Calculated properties

Ti(CH3CH(CH3)OH)(CH3CH(CH3)O)2(NH2) adsorbed on N/Ti-terminated TiN(100) by rev-vdW-DF2 (remark: this method missed its lab check) → formation energy (against Ti(s), CH4(g), H2O(g), NH3(g) and H2(g)) 0.26 eV
Sn-doped monoclinic HfO₂ (P21/c) with 25% of cation sites substituted, stress-free, one quasi-random Hf24Sn8O64 cell by DFT-PBEsol (remark: not checked against measurements) → shortest edge of the pseudocubic cell 5.115 Å, middle edge of the pseudocubic cell 5.131 Å, longest edge of the pseudocubic cell 5.334 Å
low-cristobalite SiO₂ (101) facet terminated by single silanols at 4.9/nm², Cl atom (in CH3Cl2HfO; bonded to Hf; Cl-Hf 2.34 Å) of the adsorbed product of the step O-HfCl3* + MeOH → O-HfCl2(OMe)* + HCl (earlier: HfCl4 binds at O-H and loses Cl as HCl), coverage 0.61 per nm² by HSE06 ΔSCF on r2SCAN+rVV10 geometries (remark: not checked against measurements; the product may have lower forms) → core-level Cl 2p3/2 binding-energy shift (relative to Cl bonded to Hf in gaseous HfCl4) -1.69 eV
the gas-phase reaction Ti(iPr)Cl3 → TiHCl3 + propene by ωB97M(2)//PBE0-D3(BJ) (remark: not checked against measurements) → reaction enthalpy at 298 K 143.5 kJ/mol
vitreous HfSiO₄, one Ar atom, at one cell's lowest site, centred 2.76 Å from the nearest atom of the undisturbed glass, closest contact Ar to O 2.81 Å, at rest by r2SCAN+rVV10 (remark: a learned potential made the glass) → harmonic wavenumber of the guest with the glass held still (highest mode) 150 cm-1, harmonic wavenumber of the guest with the glass held still (2nd highest mode) 130 cm-1, harmonic wavenumber of the guest with the glass held still (3rd highest mode) 70 cm-1
clean Mo(110), reaction HCOOH → CHO2* + H* (by C-H scission), 1.12 nm² cell, gas at 10 Pa by transition-state theory on r2SCAN+rVV10 (remark: this method missed its lab check on sticking probabilities) → log10 of the net rate per site in s⁻¹, ignoring competing reactions (150 °C) 4.6, log10 of the net rate per site in s⁻¹, ignoring competing reactions (250 °C) 4.5, log10 of the net rate per site in s⁻¹, ignoring competing reactions (350 °C) 4.5, log10 of the net rate per site in s⁻¹, ignoring competing reactions (450 °C) 4.5
reaction CH₃OH* → CH₃* + OH* on Si-terminated IrSi(011) (axes b < a < c) by optB88-vdW//rev-vdW-DF2 (remark: the same calculation in rev-vdW-DF2 missed its lab check) → activation barrier from the adsorbed reactant 1.03 eV, energy of the transition state relative to the gas-phase reactant 0.07 eV
H-covered Si(001)-2×1 with unrebonded SB steps, reaction GeH4(g) + H* → GeH3* + H2(g) (exchange with a surface group; the molecule's Ge atom gives one of its own H atoms to the leaving group, and takes the surface's) at a surface Si atom at a step's edge, 4.73 nm² cell by rev-vdW-DF2//r2SCAN+rVV10 (remark: not checked against measurements; the saddle covers only part of the step) → activation barrier (from the adsorbed state) 1.93 eV, transition-state energy (relative to the separated reactants) 1.73 eV, reverse barrier (from the adsorbed products) 1.93 eV, overall barrier (largest rise from any state to a later one, desorption included) 1.93 eV
SiFI₃(ads) → SiI₃(ads) + F(ads) on Si-terminated C54-phase TiSi₂(111) by rev-vdW-DF2 (remark: not checked against measurements) → reaction energy (each species adsorbed separately) -0.73 eV
polar orthorhombic Hf₀.₅Zr₀.₅O₂ (space group 29) with a cation-site Ce fraction of 3.12%, stress-free, one quasi-random Zr16Hf15CeO64 cell by DFT-PBEsol → mean static permittivity (at fixed strain) 25.0, static permittivity along the long axis a (at fixed strain) 21.8, static permittivity along b (at fixed strain) 27.4, static permittivity along the polar axis c (at fixed strain) 25.7
gadolinium and tantalum co-doped tetragonal-phase Hf₀.₅Zr₀.₅O₂ (P42/nmc), at 6.25% and 6.25% of cation sites, respectively, stress-free, one quasi-random Hf14Zr14Gd2Ta2O64 cell by DFT (LDA) (remark: the same calculation in r2SCAN+rVV10 missed its lab check) → energy relative to the polar Pca21 phase 22.1 meV per formula unit
Mo(110) under a methylated silica monolayer that faces it with 4 metal-bound oxygens per Si8O12 cell, a model of a low-k dielectric by RPBE+D4 (remark: not checked against measurements; an idealized interface; its dispersion energy is unsure) → energy gained as the hydroxylated monolayer bonds to the metal and releases H2 (positive if favorable) 1.26 J/m²